First-principles data

the gas-phase dissociative ionization e⁻ + Nb(SH)2 → Nb(SH)⁺ + SH + 2 e⁻ / PBE0-D3(BJ)//ωB97X-D3(BJ) (remark: not checked against measurements) / thermochemical threshold energy at 0 K 10.70 eV
gas-phase dissociative electron attachment e⁻ + SnH3(OMe) → SnH2(OMe)⁻ + H / B2GP-PLYP-D3(BJ)//ωB97X-D3(BJ) (remark: not checked against measurements) / thermochemical threshold energy at 0 K 0.90 eV
reaction MoCl(CO)3(g) + e⁻ → MoCl(CO)2(g) + CO⁺(g) + 2e⁻ / ωB97M-V//ωB97X-D3(BJ) (remark: not checked against measurements; a ground state's spin is unsure) / thermochemical threshold energy at 0 K 15.89 eV
gas-phase DEA reaction CFCl2 + e⁻ → CFCl⁻ + Cl / PBE0-D3(BJ)//ωB97X-D3(BJ) (remark: not checked against measurements) / thermochemical threshold energy at 0 K 1.66 eV
gas-phase dissociative electron attachment e⁻ + Nb(NtBu)(NEt2)2 → Nb(NEt2)2 + NtBu⁻ / r²SCAN-D4//ωB97X-D3(BJ) (remark: not checked against measurements) / thermochemical threshold energy at 0 K 4.90 eV
reaction Ir(C2H4)(CO)(g) + e⁻ → Ir(CO)(g) + C2H4⁺(g) + 2e⁻ / B2GP-PLYP-D3(BJ)//ωB97X-D3(BJ) (remark: not checked against measurements) / thermochemical threshold energy at 0 K 11.98 eV
gas-phase dissociative ionization e⁻ + MoCpMe(CO) → MoCpMe⁺ + CO + 2 e⁻ / ωB97M-V//ωB97X-D3(BJ) (remark: not checked against measurements; a ground state's spin is unsure) / thermochemical threshold energy at 0 K 7.63 eV
gas-phase dissociative ionization e⁻ + SiEt2Cl → SiEtCl⁺ + C2H5 + 2 e⁻ / B2GP-PLYP-D3(BJ)//ωB97X-D3(BJ) (remark: not checked against measurements) / thermochemical threshold energy at 0 K 10.51 eV
gas-phase electron-impact dissociative ionization e + SiBr2I → SiBr2⁺ + I + 2e / CCSD(T)//ωB97X-D3(BJ) (remark: not checked against measurements) / thermochemical threshold energy at 0 K 10.61 eV
gas-phase reaction e + WF2Cl3 → WF2Cl2 + Cl⁺ + 2e / ωB97M-V//ωB97X-D3(BJ) (remark: not checked against measurements) / thermochemical threshold energy at 0 K 16.26 eV
gas-phase dissociative ionization e⁻ + MoCpMe2 → MoMe2 + Cp⁺ + 2 e⁻ / PBE0-D3(BJ)//ωB97X-D3(BJ) (remark: not checked against measurements; a ground state's spin is unsure) / thermochemical threshold energy at 0 K 11.43 eV
the gas-phase ion-pair formation e⁻ + SiF2(SMe) → SiF(SMe)⁺ + F⁻ + e⁻ / r²SCAN-D4//ωB97X-D3(BJ) (remark: not checked against measurements) / thermochemical threshold energy at 0 K 10.32 eV
gas-phase dissociative ionization e⁻ + MoO2(acac)2 → MoO2(acac)⁺ + acac + 2 e⁻, acac: acetylacetonato / r²SCAN-D4//ωB97X-D3(BJ) (remark: not checked against measurements) / thermochemical threshold energy at 0 K 10.25 eV
gas-phase DEA reaction SnH(NH2) + e⁻ → Sn(NH2)⁻ + H / CCSD(T)//ωB97X-D3(BJ) (remark: not checked against measurements) / thermochemical threshold energy at 0 K 2.11 eV
gas-phase dissociative ionization e⁻ + CoCl2(SMe2) → CoCl2⁺ + Me2S + 2 e⁻ / r²SCAN-D4//ωB97X-D3(BJ) (remark: not checked against measurements) / thermochemical threshold energy at 0 K 11.05 eV
polar dissociation of an isolated CH3OO molecule by electron impact to isomerized OCH3⁺ and O⁻, parent molecule: methylperoxyl radical / r²SCAN-D4//ωB97X-D3(BJ) (remark: not checked against measurements) / thermochemical threshold energy at 0 K 8.62 eV
gas-phase reaction e + MoClBr2 → MoClBr + Br⁺ + 2e / ωB97M-V//ωB97X-D3(BJ) (remark: not checked against measurements) / thermochemical threshold energy at 0 K 14.92 eV
Cl⁻ + MoSCl⁺ ion-pair channel of gas-phase MoSCl2 under electron impact / CCSD(T)//ωB97X-D3(BJ) (remark: not checked against measurements; some of this molecule's thresholds have a large triples correction; spin-contaminated) / thermochemical threshold energy at 0 K 8.84 eV
gas-phase dissociative electron attachment e⁻ + SiH2(OMe2) → SiH(OMe2) + H⁻ / B2GP-PLYP-D3(BJ)//ωB97X-D3(BJ) (remark: not checked against measurements) / thermochemical threshold energy at 0 K 2.72 eV
gas-phase electron-impact dissociative ionization e + BCl3(PH3) → BCl2(PH3)⁺ + Cl + 2e / PBE0-D3(BJ)//ωB97X-D3(BJ) (remark: not checked against measurements) / thermochemical threshold energy at 0 K 10.59 eV
F⁻ + GaH2⁺ ion-pair channel of gas-phase GaH2F under electron impact / PBE0-D3(BJ)//ωB97X-D3(BJ) (remark: not checked against measurements) / thermochemical threshold energy at 0 K 9.34 eV
gas-phase ion-pair formation e⁻ + SiF(NHMe) → SiF⁻ + NHMe⁺ (rearranged) + e⁻ / r²SCAN-D4//ωB97X-D3(BJ) (remark: not checked against measurements) / thermochemical threshold energy at 0 K 9.37 eV
gas-phase electron-impact dissociative ionization e + ZrCl2Br → ZrCl2⁺ + Br + 2e / r²SCAN-D4//ωB97X-D3(BJ) (remark: not checked against measurements) / thermochemical threshold energy at 0 K 11.85 eV
gas-phase dissociative electron attachment e⁻ + MoO2Cl(NMe2) → MoO2Cl⁻ + NMe2 / B2GP-PLYP-D3(BJ)//ωB97X-D3(BJ) (remark: not checked against measurements; a ground state's spin is unsure) / thermochemical threshold energy at 0 K 1.61 eV